DFT results

Fe3 Ga1 Ti2 in P6$_3$/mmc, no. 194 by DFT (r2SCAN) -> cell volume per atom 13 Å³ per atom
F8 K3 Th1 in Pm$\bar{3}$m, no. 221 by DFT (r2SCAN) -> cell volume per atom 18 Å³ per atom
Ca3 Ga2 Pd7 in R$\bar{3}$m, no. 166 by DFT (r2SCAN) -> cell volume per atom 18 Å³ per atom
ScZr2Ag6 in R-3m by DFT (r2SCAN) -> cell volume per atom 19 Å³ per atom
Cl12 Co1 Y7 in R$\bar{3}$, no. 148 by r²SCAN+rVV10 -> cell volume per atom 27 Å³ per atom
Cl8 Li1 Mn2 Rb3 in P$\bar{3}$m1, no. 164 by r²SCAN+U+rVV10 -> cell volume per atom 28 Å³ per atom
TlH2Br3 in C2/c by r²SCAN+rVV10 -> cell volume per atom 24 Å³ per atom
Cu1 S4 Sn1 Ti1 in Imma, no. 74 by DFT (r2SCAN) -> cell volume per atom 20 Å³ per atom